When a (101) slab of ordered Cd<sub>0.5</sub>Zn<sub>0.5</sub>Te (space group I-42d) (outermost layer a half layer of Te, subsurface Zn) is calculated with r2SCAN+rVV10, the occupied surface-state level above the bulk VBM is 0.56 eV and the mean in-plane tensile surface stress is 0.2 N/m.
When a (100) slab of Bi<sub>2</sub>Pd<sub>4</sub>Sb<sub>2</sub>Zr<sub>3</sub> (space group I-42m) (outermost layer 2 Pd, subsurface Zr<sub>3</sub>Bi<sub>2</sub>Sb<sub>2</sub>) is calculated with r2SCAN meta-GGA, the occupied surface-state level above the bulk VBM is 0.15 eV, the offset of the empty surface band minimum below the bulk CBM is 0.17 eV and the mean in-plane tensile surface stress is 1.2 N/m.
We ran r2SCAN+rVV10 on the (100) surface of C8H12Li2N2O13 (space group P21/m) (ending in 2 H over H2O4) and found that its occupied surface-state level above the bulk VBM is 0.21 eV and its mean in-plane tensile surface stress is 0.5 N/m.
When the (010) surface of La2SiO5 (space group P21/c) (ending in O over La) is calculated with r2SCAN meta-GGA, the occupied surface-state level above the bulk VBM is 0.22 eV, the offset of the empty surface band minimum below the bulk CBM is 0.32 eV and the mean in-plane tensile surface stress is -0.7 N/m.
We ran r2SCAN+U on a (001) slab of Co<sub>2</sub>O<sub>8</sub>P<sub>2</sub>Sr (space group P-1) (outermost layer O, subsurface Co) and found that its occupied surface-state level above the bulk VBM is 0.66 eV and its mean in-plane tensile surface stress is -0.5 N/m.
When a (112) slab of SCBO (space group I4/mcm) (outermost layer O (out of 3 O), subsurface B, 2 O, Cu, 2 O (out of 3 O) and Sr<sub>2</sub>Cu<sub>2</sub>B<sub>2</sub>O<sub>2</sub>) is calculated with r2SCAN meta-GGA, the occupied surface-state level above the bulk VBM is 0.27 eV, the offset of the empty surface band minimum below the bulk CBM is 0.73 eV and the mean in-plane tensile surface stress is 0.2 N/m.
We ran r2SCAN meta-GGA on a (10-10) slab of holmium oxysulfide (space group P-3m1) (outermost layer a half layer of S, subsurface HoO) (remark: 4f levels left out) and found that its occupied surface-state level above the bulk VBM is 0.28 eV and its mean in-plane tensile surface stress is 0.0 N/m.
When the (010) surface of CsSbS2 (space group P21/c) (ending in S over Sb) is calculated with r2SCAN+rVV10, the occupied surface-state level above the bulk VBM is 0.19 eV and the mean in-plane tensile surface stress is 0.2 N/m.
We ran r2SCAN+rVV10 on the (010) surface of Mg(H2SO4)2(HSO4)2 (space group P21/c) (ending in 2 H (out of H2O) over O (out of H2O) and O) and found that its occupied surface-state level above the bulk VBM is 0.33 eV and its mean in-plane tensile surface stress is 0.5 N/m.
We ran r2SCAN meta-GGA on a (100) slab of Ba<sub>2</sub>MgMoO<sub>6</sub> (space group Fm-3m) (outermost layer a half layer of Ba, subsurface O) and found that its occupied surface-state level above the bulk VBM is 0.17 eV and its mean in-plane tensile surface stress is 0.9 N/m.
When a (101) slab of P<sub>4</sub>PdSi<sub>3</sub> (space group I-42m) (outermost layer a half layer of Pd, subsurface P) is calculated with r2SCAN meta-GGA, the occupied surface-state level above the bulk VBM is 0.54 eV and the mean in-plane tensile surface stress is -0.1 N/m.
When the (010) surface of BaSi2O4(OH)2·2H2O (space group P21/c) (ending in H (out of O2H) over H, OH, O, H, SiOH, 2 O (out of O2H) and BaO) is calculated with r2SCAN meta-GGA, the occupied surface-state level above the bulk VBM is 0.20 eV, the offset of the empty surface band minimum below the bulk CBM is 0.15 eV and the mean in-plane tensile surface stress is 0.9 N/m.
When a (110) slab of AlGa<sub>2</sub>O<sub>6</sub>V (space group C2/c) (outermost layer O, subsurface V) is calculated with r2SCAN+U, the occupied surface-state level above the bulk VBM is 0.65 eV and the mean in-plane tensile surface stress is 0.8 N/m.
We ran r2SCAN+rVV10 on the (001) surface of Na3HoCl6 (space group P21/c) (ending in NaCl over Cl) (remark: 4f levels left out) and found that its occupied surface-state level above the bulk VBM is 0.11 eV and its mean in-plane tensile surface stress is -0.1 N/m.
We ran r2SCAN meta-GGA on the (011) surface of BaVO2(AsO4) (space group P21/c) (ending in O over O and BaAs) and found that its occupied surface-state level above the bulk VBM is 0.47 eV and its mean in-plane tensile surface stress is 0.5 N/m.
We ran r2SCAN+U on the (100) surface of BaVOF4 (space group Fdd2) (ending in OF (out of OF3) over 2 F (out of OF3) and Ba2V2F2) and found that its occupied surface-state level above the bulk VBM is 0.55 eV and its mean in-plane tensile surface stress is 0.7 N/m.